Calculated properties

1. isolated W(ads) at step B (triangular microfacet) of Ru(0001): transition-state theory on PBEsol (remark: the same calculation in r2SCAN+rVV10 missed its lab check on barriers; the adatom is metastable, as it's lower once it enters or rearranges the surface) Γ_edge per path for hops along the step foot at 25 °C 0.0035 s⁻¹, Γ_edge per path for hops along the step foot at 100 °C 3.1 s⁻¹, Γ_edge per path for hops along the step foot at 250 °C 7300 s⁻¹, Γ_edge per path for hops along the step foot at 400 °C 540000 s⁻¹